Simulation summary

single Pd adatom on bare C54-TiSi2(001), surface reactions not excluded
functional: RPBE
remark: the same calculation in r2SCAN+rVV10 missed its lab check; may include a change of the surface itself; it reacts with the surface, and a lower structure may well be missing; the thin slab distorts; the surface is metastable, as it has a lower form
adatom binding energy E_b, free-atom reference (positive = bound): 4.12 eV

beta-gallium sesquioxide, calcium-on-gallium substitution neighboring an interstitial hydrogen atom (Ca(Ga)–H(i)), charge +1, spin 1/2, on the Ga site with 6 O at a mean 2.00 Å, about C1 symmetry, nucleus: Ga with 4 O at 1.80 to 1.90 Å, 1.9 Å from the atom with the most spin
functional: PBEsol on HSE06 geometries
e²qQ/h for ⁶⁹Ga: 26.8 MHz
N↑ − N↓ in the atom's Voronoi cell: -0.003 electrons

OH adsorbed on Mo(110) precovered with 3.6 PF3 per nm², 1.12 nm² cell
functional: r²SCAN+rVV10//rev-vdW-DF2
remark: the same calculation in rev-vdW-DF2 missed its lab check on clean surfaces
E_f (vs. H2O(g), H2(g)): -1.69 eV
adsorption energy difference from the bare surface (positive if weaker): -0.13 eV

the reaction AlI3* + CuI* → AlI4* + Cu* on Al/Cu-terminated θ-CuAl2(101)
functional: harmonic transition-state theory on RPBE//rev-vdW-DF2
remark: further bonds break past the saddle
log10 of the forward rate constant in s⁻¹ at 200 °C, per site at unit coverages: 5.0
log10 of the forward rate constant in s⁻¹ at 300 °C, per site at unit coverages: 6.4
log10 of the forward rate constant in s⁻¹ at 400 °C, per site at unit coverages: 7.3
base-10 logarithm of the per-site reverse rate constant in s⁻¹ at 300 °C and unit coverages: 13.1

pristine Ir(111) slab, band of the rock of CH3 bonded to C (mixed with the twist of CH2 bonded to C and Ir; the lower in wavenumber of 2 such; 2 modes per cell) at the reacting site before the step Et* + H* → C2H6 (earlier: C2H6 dissociates at a bond to H), cell area 1.0 nm²
functional: r²SCAN+rVV10
remark: not checked against measurements
IR intensity per cell from the dynamic dipole normal to the surface: 3.5 km/mol

zinc-blende SiGe, tungsten-on-silicon substitution (W(Si)), ordered alloy, lowest-energy configuration for each charge state
functional: hybrid DFT (HSE06)
remark: the same atoms are lower as another defect; the spin is unsure; not checked against measurements
ΔE_form at ε_vol = -1.5% (hydrostatic), q = -1, E_F at VBM: 54 meV
ΔE_form at ε_vol = +1.5% (hydrostatic), q = -1, E_F at VBM: -53 meV
strain-induced shift in formation energy for the lowest-energy defect orientation, uniaxial stress along [110], -1% strain, q = -1, E_F = E_VBM: -63 meV
strain-induced shift in formation energy for the lowest-energy defect orientation, uniaxial stress along [110], +1% strain, q = -1, E_F = E_VBM: -74 meV

a-SiO2 surface, OH coverage 4.1 nm⁻², reaction O-H* + O-NbF4* → (O)2NbF3* + HF (later ligand exchange; following O-H* + NbF5 → O-NbF4* + HF; the grafted Nb is bonded to one O and one OH of the surface), 1.45 nm² surface cell
functional: ωB97M-V//r²SCAN+rVV10
remark: r2SCAN+rVV10 missed its lab check on barriers; a lower path may exist; one patch of a glass that a learned potential made; the saddle may be that of another motion
barrier height: 1.13 eV
reverse barrier from the adsorbed products: 0.02 eV
energetic span δE, max(E_j − E_i) with state j after state i, desorption included: 1.39 eV

hexagonal gallium mononitride, zinc-on-gallium substitution neighboring a zinc-on-gallium substitution (Zn(Ga)–Zn(Ga)), charge 0, spin 1, about Cs symmetry, nucleus: Ga with 4 N at 1.92 to 1.97 Å, 3.3 Å from the atom with the most spin
functional: DD-PBE0 on HSE06 geometries
remark: probably depends on the cell's size; the isotropic part lacks core polarization
A_iso(⁶⁹Ga): -18.9 MHz
dipolar hyperfine coupling T(⁶⁹Ga) (A∥ = A_iso + 2T): 0.74 MHz

cubic SrTiO3 (Pm-3m) with a 12.5% Ge fraction on the Ti sublattice (2.1×10²¹ cm⁻³), neutral dopants on a regular lattice, r2SCAN cell of the dopant-free crystal, SOC off
functional: DFT (r2SCAN)
remark: not checked against measurements
free carriers per dopant in the host bands: 0.00

a shorted capacitor of tetragonal (P4mm) BaTiO3 (001) on SrO-ended SrRuO3(001) and under Al(001), 17 cation planes thick, ending in TiO2, cubic perovskite SrRuO3 and fcc Al strained to fit the film, abrupt single-domain model, polarized away from the top interface, reached by spontaneous reversal from the opposite polarity, planes counted from the interface that the polarization points away from
functional: r²SCAN+rVV10
remark: not checked against measurements; an electrode reconstructed
local density of states at the Fermi energy in cation plane 7: 0.13 per eV per cation
local density of states at the Fermi energy in cation plane 8: 0.0013 per eV per cation
local density of states at the Fermi energy in cation plane 9: 0.071 per eV per cation
local density of states at the Fermi energy in cation plane 10: 0.00067 per eV per cation
local density of states at the Fermi energy in cation plane 11: 0.031 per eV per cation
local density of states at the Fermi energy in cation plane 12: 0.00027 per eV per cation

adsorbate-free TiN(100), ordered monolayer of the alkyne C20H38 (R-C≡CH → RCC* + ½ H2, R = octadecyl), molecules packed at 3.2 per nm², 2 to a cell
functional: r²SCAN+rVV10 on rev-vdW-DF2 geometries
remark: not checked against measurements
energy change per molecule on reaction of the gas with the uncoated surface (negative if energy is released): -2.03 eV
bare-substrate work function: 2.79 eV

restructured amorphous Al2O3 surface bearing OH groups following uptake of 0.9 HCl per nm², 1.11 nm² surface cell
functional: r²SCAN+rVV10
remark: a rebuilt layer, which a real surface needn't reach; from a provisional projection; one patch of a glass that a learned potential made
avg. ICOHP (O–Al back bonds, intact), before modification, surface O binding 1 added H: -4.74 eV